1. RbLi2FeO3 (space group Cmcm): PBE+U net spin moment 0.0 Bohr magnetons per atom
2. W2CoAl5 (space group P4/mmm), uniaxial strain ∥ [100]: +1.5%: LAK net spin moment 0.2 Bohr magnetons per atom
3. Fe2AlO4 spinel (space group Fd-3m), +3.6% shear strain between [001] and [110]: PBE+U net spin moment 1.3 Bohr magnetons per atom
4. SmLaSb2Te2 (space group P4mm), under biaxial strain of +1.5% in the (100) plane: DFT (PBEsol) net spin moment 0.9 Bohr magnetons per atom
5. Ni: SCAN net spin moment 0.7 Bohr magnetons per atom [measured: saturation moment per atom = 0.62 μB (fcc)]
6. NiAs2O6 (space group P-31m): AM05 net spin moment 0.2 Bohr magnetons per atom
7. tetragonal Sr3Ru2O7: DFT (PBEsol) net spin moment 0.3 Bohr magnetons per atom
8. Mn2SeSO8 (space group Amm2), under biaxial strain of +2% in the (001) plane: PBE+U net spin moment 0.8 Bohr magnetons per atom
9. Pb2FeGe2O7 (space group P-42_1m): r2SCAN meta-GGA net spin moment 0.0 Bohr magnetons per atom
10. Ni12Al4C (space group P4/mmm): DFT (PBE) net spin moment 0.0 Bohr magnetons per atom
11. Li2Ni2Ge2O7 (space group Ama2): PBE+U net spin moment 0.0 Bohr magnetons per atom
12. MnCo2Nb2O8 (space group C2/c): PBE+U net spin moment 0.8 Bohr magnetons per atom
13. VNiSi (space group F-43m), using the TaNiSi cell parameters: LAK net spin moment 0.3 Bohr magnetons per atom
14. ErHf (space group P-6m2): r²SCAN+D3(BJ) net spin moment 1.4 Bohr magnetons per atom
15. Fe2Pt3PdNi2 (space group Pmm2): TPSS net spin moment 1.2 Bohr magnetons per atom
16. Mn (space group Im-3m), under an applied pressure of 6 GPa: WC (remark: doubtful) net spin moment 0.6 Bohr magnetons per atom